Computed values

Q: What does r²SCAN give for Pt₂Ba₂Ge (space group #15)?
A: The number of 5p electrons per barium atom in filled states is 6.0, the normalized first moment of the occupied Ba 5p projected density of states about EF is -13.91 eV, the number of 5d electrons per platinum atom in filled states is 9.2, the normalized first moment of the occupied Pt 5d projected density of states about EF is -3.21 eV, the number of 4s electrons per germanium atom in filled states is 1.7 and the normalized first moment of the occupied Ge 4s projected density of states about EF is -8.53 eV.

Q: What does r2SCAN+rVV10 give for K4(O2)Br3 (space group C2/c)?
A: The number of 3p electrons per potassium atom in filled states is 6.0, the K 3p-band center vs. VBM (occupied states) is -13.19 eV, the number of 2p electrons per oxygen atom in filled states is 4.2, the O 2p-band center vs. VBM (occupied states) is -4.24 eV, the number of 4p electrons per bromine atom in filled states is 5.7 and the Br 4p-band center vs. VBM (occupied states) is -2.15 eV.

Task: estimate the r²SCAN result for InPd₃Zr₂ (space group #164).
Answer: number of 4d electrons per zirconium atom in filled states 2.9, normalized first moment of the occupied Zr 4d projected density of states about EF -2.65 eV, number of 4d electrons per palladium atom in filled states 9.2, normalized first moment of the occupied Pd 4d projected density of states about EF -3.66 eV, number of 5s electrons per indium atom in filled states 1.2 and normalized first moment of the occupied In 5s projected density of states about EF -6.21 eV

Task: estimate the r²SCAN result for La2(HPO3)3·H2O (space group C2/c).
Answer: number of 3p electrons per phosphorus atom in filled states 1.4, P 3p-band center vs. VBM (occupied states) -4.84 eV, number of 2p electrons per oxygen atom in filled states 4.9 and O 2p-band center vs. VBM (occupied states) -2.34 eV

Q: What does r²SCAN give for Ag₇Mg₂ (space group #63)?
A: The number of 4d electrons per silver atom in filled states is 9.9 and the normalized first moment of the occupied Ag 4d projected density of states about EF is -5.00 eV.

Task: estimate the r²SCAN result for Pt₃RhGe₂ (space group #26).
Answer: number of 4p electrons per germanium atom in filled states 2.7 and normalized first moment of the occupied Ge 4p projected density of states about EF -5.12 eV

Task: estimate the r2SCAN+U result for Cu₃RaO₄ (space group #65).
Answer: number of 3d electrons per copper atom in filled states 9.2, Cu 3d-band center vs. VBM (occupied states) -3.99 eV, number of 2p electrons per oxygen atom in filled states 5.2 and O 2p-band center vs. VBM (occupied states) -3.04 eV

Task: estimate the r2SCAN+rVV10 result for C4H9NaO7 (space group P-1).
Answer: number of 1s electrons per hydrogen atom in filled states 0.4, H 1s-band center vs. VBM (occupied states) -5.58 eV, number of 2p electrons per carbon atom in filled states 2.4, C 2p-band center vs. VBM (occupied states) -4.60 eV, number of 2p electrons per oxygen atom in filled states 4.9 and O 2p-band center vs. VBM (occupied states) -2.64 eV

Task: estimate the r²SCAN result for Ga₄Ni₂CoLa (space group #166).
Answer: number of 5d electrons per lanthanum atom in filled states 2.1, normalized first moment of the occupied La 5d projected density of states about EF -1.99 eV, number of 4f electrons per lanthanum atom in filled states 0.1, normalized first moment of the occupied La 4f projected density of states about EF -1.33 eV, number of 3d electrons per cobalt atom in filled states 7.9 and normalized first moment of the occupied Co 3d projected density of states about EF -2.10 eV

Task: estimate the r²SCAN result for Sc6Rh5Pd (space group Immm).
Answer: number of 3d electrons per scandium atom in filled states 1.8, normalized first moment of the occupied Sc 3d projected density of states about EF -2.75 eV, number of 4d electrons per rhodium atom in filled states 8.4, normalized first moment of the occupied Rh 4d projected density of states about EF -2.97 eV, number of 4d electrons per palladium atom in filled states 9.3 and normalized first moment of the occupied Pd 4d projected density of states about EF -3.99 eV

Task: estimate the r²SCAN result for RbTcF5 (space group C2/c).
Answer: number of 4p electrons per rubidium atom in filled states 6.0, Rb 4p-band center vs. VBM (occupied states) -8.94 eV, number of 4d electrons per technetium atom in filled states 4.5, Tc 4d-band center vs. VBM (occupied states) -3.63 eV, number of 2p electrons per fluorine atom in filled states 5.6 and F 2p-band center vs. VBM (occupied states) -4.37 eV

Task: estimate the r²SCAN result for CuPt₆W (space group #123).
Answer: number of 5d electrons per tungsten atom in filled states 4.8, normalized first moment of the occupied W 5d projected density of states about EF -4.08 eV, number of 5d electrons per platinum atom in filled states 8.9, normalized first moment of the occupied Pt 5d projected density of states about EF -3.82 eV, number of 3d electrons per copper atom in filled states 9.8 and normalized first moment of the occupied Cu 3d projected density of states about EF -2.03 eV

Q: What does r²SCAN give for In₂CuNb (space group #123)?
A: The number of 5p electrons per indium atom in filled states is 2.2 and the normalized first moment of the occupied In 5p projected density of states about EF is -3.85 eV.

Q: What does r²SCAN give for InPt₂Tb (space group #194)?
A: The number of 5p electrons per indium atom in filled states is 2.1 and the normalized first moment of the occupied In 5p projected density of states about EF is -3.53 eV.

Task: estimate the r2SCAN+U result for PuURbO₆ (space group #12).
Answer: number of 4p electrons per rubidium atom in filled states 6.0, Rb 4p-band center vs. VBM (occupied states) -10.11 eV, number of 6d electrons per uranium atom in filled states 1.7, U 6d-band center vs. VBM (occupied states) -3.58 eV, number of 5f electrons per uranium atom in filled states 2.4 and U 5f-band center vs. VBM (occupied states) -2.27 eV

Task: estimate the r²SCAN result for Fe4ZnN (space group C2/c).
Answer: number of 3d electrons per iron atom in filled states 6.7, normalized first moment of the occupied Fe 3d projected density of states about EF -2.90 eV, number of 3d electrons per zinc atom in filled states 10, normalized first moment of the occupied Zn 3d projected density of states about EF -7.60 eV, number of 2p electrons per nitrogen atom in filled states 4.4 and normalized first moment of the occupied N 2p projected density of states about EF -6.78 eV